Computed values

Task: estimate the rev-vdW-DF2 result for RhCl(CO) adsorbed on Al/Rh-terminated RhAl(110) precovered with 4.0 Cl per nm² (1.01 nm² cell) (remark: the layer rearranges into a higher form than its reference, and a lower one may exist).
Answer: Rh–Cl bond distance in the adsorbate 2.32 Å